DFT results

compound; space group; method; result
V3AuN; Imma, orthorhombic; r2SCAN; "V 3d orbital occupancy per atom 3.8; mean energy of the filled vanadium 3d states measured from the Fermi level -2.09 eV; Au 5d orbital occupancy per atom 9.5; mean energy of the filled gold 5d states measured from the Fermi level -5.40 eV; N 2p orbital occupancy per atom 4.1; mean energy of the filled nitrogen 2p states measured from the Fermi level -6.24 eV"
Na3Co2MnO6; C2/m, monoclinic; r²SCAN+U; "effective electron mass at 3° to the a direction 2.7 mₑ; electron effective mass along b 3.5 mₑ; electron m* at 3° relative to the a–b plane normal 16 mₑ"
Mg2Al3MoS8; R-3m, rhombohedral; HSE06; calculated Eg^dir 2.78 eV
InAsSe3S; P1, triclinic; r²SCAN+rVV10; "shear modulus G 11.7 GPa; elastic modulus (E) 30.0 GPa; Poisson ratio 0.28; density 4.56 g/cm³; bulk modulus B 21.8 GPa; universal elastic anisotropy (AU) 2.6"